formula; symmetry; method; formation energy [eV/atom]; experimental value
Er2Mn12P7; P-6; r²SCAN; -0.77; -
La2RhPdAu; No. 11; r²SCAN; -0.76; -
RbCuCl4; No. 14; r2SCAN+rVV10; -1.21; -
C5H3CdN5O2; No. 14; r2SCAN+rVV10; -0.15; -
germanium(II) fluoride (GeF2); No. 19; r2SCAN+rVV10; -2.20; formation enthalpy = -157.35 kcal/mol (298 K)
CoTh2I2; No. 12; r2SCAN+rVV10; -0.89; -
Rb5Nb3OF18; No. 108; r²SCAN; -3.37; -
V5Si3N; No. 193; r²SCAN; -0.78; -